Formula  System  Theory  Ge-N distance to the leaving ligand in the reactant [Å]  Total Wiberg-Mayer bond order to the leaving ligand  Relaxed force constant of the bond that breaks [N/m]  Bader charge on the leaving ligand in the reactant [e]  Electronic dissociation energy to unrelaxed fragments [kJ/mol]
the gas-phase reaction Ge(NMe2)3(OiPr) → Ge(NMe2)2(OiPr) + NMe2  -  PBE0-D3(BJ)  1.827  0.81  316  -0.55  315
the gas-phase reaction GeMe(NMe2)3 → GeMe(NMe2)2 + NMe2  -  PBE0-D3(BJ)  1.837  0.82  303  -0.56  315
gas-phase reaction GeCl3(NHiPr) → GeCl3 + NHiPr  -  PBE0-D3(BJ)  1.787  0.93  363  -0.43  335
gas-phase reaction Ge(hmds)2 → Ge(hmds) + hmds  hmds: bis(trimethylsilyl)amido  PBE0-D3(BJ)  1.878  0.97  245  -0.56  369
gas-phase reaction GeCl4(NHMe2) → GeCl4 + HNMe2  -  PBE0-D3(BJ)  2.244  0.37  44  0.16  129
gas-phase reaction GeCl3(NMe2) → GeCl3 + NMe2  -  PBE0-D3(BJ)  1.799  0.88  343  -0.43  301
gas-phase reaction GeCl2(py) → GeCl2 + pyridine  py: pyridine  PBE0-D3(BJ)  2.157  0.49  84  0.14  113
gas-phase reaction GeMe3(NHiPr) → GeMe3 + NHiPr  -  PBE0-D3(BJ)  1.841  0.87  313  -0.56  348
gas-phase reaction GeCl3(NC4H8) → GeCl3 + NC4H8  NC4H8: pyrrolidino  PBE0-D3(BJ)  1.794  0.89  351  -0.43  313